| Crystal | Space group | Case | Theory | Semilocal ionisation energy [eV] | Semilocal electron affinity [eV] |
|---|---|---|---|---|---|
| lead titanium tungsten oxide (Pb$_3$Ti$_2$W$_2$O$_{13}$) | Fmm2, orthorhombic | (010) surface | r2SCAN+rVV10 | 8.28 | 7.18 |
| InSiS$_3$ | R$\bar{3}$, rhombohedral | (0001) surface | r2SCAN+rVV10 | 6.32 | 4.61 |
| Li3Ba3CaLuHfO9 | C2221 | (110) surface | r²SCAN | 3.80 | 0.38 |
| Mo$_2$O$_5$(SO$_4$) | P$\bar{1}$, triclinic | (001) surface | r2SCAN+rVV10 | 9.49 | 7.75 |